With r2SCAN+rVV10, we obtain for the monoclinic K₆Si₂OS₆ (11-1) surface [No. 14] (a half-occupied layer of K termination above K, a half-occupied layer of K and S) an occupied surface-state energy relative to the VBM of 0.19 eV, an unoccupied surface-state position below the conduction band edge of 0.75 eV and a mean in-plane tensile surface stress of 0.2 N/m.

With r2SCAN+rVV10, we obtain for the orthorhombic PbCl₂ (100) surface (Cl termination above Cl and Pb) an occupied surface-state energy relative to the VBM of 0.11 eV, an unoccupied surface-state position below the conduction band edge of 0.25 eV and a mean in-plane tensile surface stress of 0.7 N/m.

Calculations on the antifluorite Sr₂Si (331) surface (Sr termination above Si) with r2SCAN yield an occupied surface-state energy relative to the VBM of 0.16 eV and a mean in-plane tensile surface stress of 0.6 N/m.

Calculations on the monoclinic CaO₂ (111) surface [No. 15] (O termination above Ca, O and O) with r2SCAN yield an occupied surface-state energy relative to the VBM of 0.52 eV and a mean in-plane tensile surface stress of 1.3 N/m.

With r2SCAN, we obtain for the monoclinic PbZr₃O₇ (001) surface [No. 11] (O termination above O and Zr) an occupied surface-state energy relative to the VBM of 0.11 eV and a mean in-plane tensile surface stress of 2.6 N/m.

Calculations on the orthorhombic CsGaCl₄ (100) surface [No. 62] (Cl termination above Cs) with r2SCAN+rVV10 yield an occupied surface-state energy relative to the VBM of 0.32 eV and a mean in-plane tensile surface stress of 0.1 N/m.

Calculations on the tetragonal Zn₂SnSe₄ (100) surface [No. 121] (2 Se termination above Zn₂Sn) with r2SCAN+rVV10 yield an occupied surface-state energy relative to the VBM of 0.21 eV and a mean in-plane tensile surface stress of 0.0 N/m.

With r2SCAN, we obtain for the (001) facet of monoclinic Na(H₃PO₄)(H₂PO₄) [No. 14] (H (out of HO₂) termination above O (out of PO), H, O, P (out of PO), 2 O (out of HO₂) and HO₂) an occupied surface-state energy relative to the VBM of 0.25 eV and a mean in-plane tensile surface stress of -0.1 N/m.

Calculations on the monoclinic ZnAu₂F₈ (011) surface [No. 14] (F termination above F, Au, F and F) with r2SCAN yield an occupied surface-state energy relative to the VBM of 1.09 eV and a mean in-plane tensile surface stress of 0.2 N/m.

Calculations on the hexagonal BaGa₂O₄ (10-10) surface [No. 182] (Ba₂O₂ termination above Ga₂O₃ and, on the other side, Ga₂O₃ termination above Ga₂O₃) with r2SCAN yield an occupied surface-state energy relative to the VBM of 1.15 eV and a mean surface stress (fxx + fyy)/2 (tension positive) of 0.1 N/m.

With r2SCAN, we obtain for the (01-15) surface of delafossite CuInO2 [R-3m] (ending in half a plane of InO2 over Cu) an occupied surface-state energy relative to the VBM of 0.39 eV, an unoccupied surface-state position below the conduction band edge of 0.17 eV and a mean in-plane tensile surface stress of 1.3 N/m.

With r2SCAN, we obtain for the monoclinic Ga(SO₄)F (11-1) surface [No. 15] (O termination above S, O and 2 O) an occupied surface-state energy relative to the VBM of 1.03 eV and a mean in-plane tensile surface stress of 1.2 N/m.

Calculations on the rhombohedral Gd₃ScO₆ (21-34) surface [No. 148] (GdO termination above GdO and O) with r2SCAN yield an occupied surface-state energy relative to the VBM of 0.64 eV, an unoccupied surface-state position below the conduction band edge of 1.10 eV and a mean in-plane tensile surface stress of 0.2 N/m.

With r2SCAN, we obtain for the delta1-LiZnPO₄ (100) surface (LiZnO₂ termination above O) an occupied surface-state energy relative to the VBM of 0.37 eV and a mean in-plane tensile surface stress of -0.3 N/m.

With r2SCAN, we obtain for the orthorhombic LaSb₃O₉ (100) surface [No. 63] (2 O termination above LaSb₃O₅) an occupied surface-state energy relative to the VBM of 0.72 eV, an unoccupied surface-state position below the conduction band edge of 0.16 eV and a mean in-plane tensile surface stress of 0.2 N/m.

With r2SCAN+U, we obtain for the A-phase VO₂ (110) surface [No. 130] (2 O termination above VO) an occupied surface-state energy relative to the VBM of 0.29 eV and a mean in-plane tensile surface stress of 4.5 N/m.

With r2SCAN+U, we obtain for the (0001) facet of hematite (Fe₂O₃) (Fe termination above 3 O) an occupied surface-state energy relative to the VBM of 0.23 eV, an unoccupied surface-state position below the conduction band edge of 0.44 eV and a mean in-plane tensile surface stress of -2.2 N/m.

Calculations on the monoclinic double perovskite Sr₂YNbO₆ (010) surface (O termination above O and SrO) with r2SCAN yield an occupied surface-state energy relative to the VBM of 0.58 eV and a mean in-plane tensile surface stress of 0.8 N/m.

With r2SCAN, we obtain for the (10-10) surface of Dy3CoAlS7 [P63] (ending in S over S and Dy) (remark: 4f levels left out) an occupied surface-state energy relative to the VBM of 0.16 eV and a mean in-plane tensile surface stress of 1.6 N/m.

With r2SCAN, we obtain for the triclinic Sr₂Sc₂(B₂O₅)(BO₃)₂ (010) surface [No. 2] (O termination above SrO) an occupied surface-state energy relative to the VBM of 0.71 eV, an unoccupied surface-state position below the conduction band edge of 0.16 eV and a mean in-plane tensile surface stress of 0.8 N/m.

Calculations on the (211) surface of type-I clathrate Si [Pm-3n] (ending in half a plane of Si over half a plane of Si, half a plane of Si and Si) with r2SCAN yield an occupied surface-state energy relative to the VBM of 0.65 eV, an unoccupied surface-state position below the conduction band edge of 0.62 eV and a mean in-plane tensile surface stress of -0.4 N/m.

With r2SCAN, we obtain for the (001) surface of CaRuO4 [Pbcn] (ending in O over O and CaRu) an occupied surface-state energy relative to the VBM of 0.27 eV and a mean in-plane tensile surface stress of 1.9 N/m.

Calculations on the orthorhombic Ba₂LaAlTe₅ (010) surface [No. 36] (Te termination above Te) with r2SCAN+rVV10 yield an occupied surface-state energy relative to the VBM of 0.66 eV and a mean in-plane tensile surface stress of -0.2 N/m.

Calculations on the cubic SrGeO₃ (110) surface (a half-occupied layer of O termination above SrGeO) with r2SCAN yield an occupied surface-state energy relative to the VBM of 0.23 eV and a mean in-plane tensile surface stress of -3.2 N/m.

Calculations on the rhombohedral NiPtF₆ (10-14) surface [No. 148] (a half-occupied layer of F termination above a half-occupied layer of F and NiPtF₂) with r2SCAN+U yield an occupied surface-state energy relative to the VBM of 1.09 eV, an unoccupied surface-state position below the conduction band edge of 0.29 eV and a mean in-plane tensile surface stress of 0.7 N/m.

With r2SCAN+rVV10, we obtain for the (001) surface of C2H4LiO5P [P21/c] (ending in H over H (out of HO), O (out of HO), H, C, half a plane of O, P, half a plane of O, C, H (out of HO), O (out of HO), LiO and H) an occupied surface-state energy relative to the VBM of 0.13 eV, an unoccupied surface-state position below the conduction band edge of 0.11 eV and a mean in-plane tensile surface stress of 0.1 N/m.

With r2SCAN, we obtain for the (001) facet of diopside (CaMgSi₂O₆) [No. 15] (a half-occupied layer of O termination above O) an occupied surface-state energy relative to the VBM of 1.20 eV, an unoccupied surface-state position below the conduction band edge of 0.19 eV and a mean in-plane tensile surface stress of 1.9 N/m.

Calculations on the high-BaSi₂O₅ (10-1) surface (O (out of SiO) termination above Ba, a half-occupied layer of O, Si (out of SiO) and O) with r2SCAN yield an occupied surface-state energy relative to the VBM of 1.81 eV, an unoccupied surface-state position below the conduction band edge of 3.53 eV and a mean in-plane tensile surface stress of 0.0 N/m.

With r2SCAN+U, we obtain for the monoclinic Mg₄W₂O₉ (001) surface [No. 15] (Mg termination above 3 O) an occupied surface-state energy relative to the VBM of 0.11 eV and a mean in-plane tensile surface stress of -2.5 N/m.

With r2SCAN, we obtain for the orthorhombic Sr₂Nb₂O₇ (150) surface [No. 36] (SrO₂ termination above Nb) an occupied surface-state energy relative to the VBM of 0.48 eV and a mean in-plane tensile surface stress of 0.1 N/m.

Calculations on the orthorhombic Rb₂Se₅ (100) surface [No. 19] (a half-occupied layer of Se termination above Rb) with r2SCAN+rVV10 yield an occupied surface-state energy relative to the VBM of 0.31 eV, an unoccupied surface-state position below the conduction band edge of 0.52 eV and a mean in-plane tensile surface stress of 0.3 N/m.

Calculations on the triclinic Zn₃V₄(PO₄)₆ (010) surface [No. 2] (O (out of VO₃) termination above VO₂ (out of VO₃) and P) with r2SCAN+U yield an occupied surface-state energy relative to the VBM of 0.29 eV and a mean in-plane tensile surface stress of 1.7 N/m.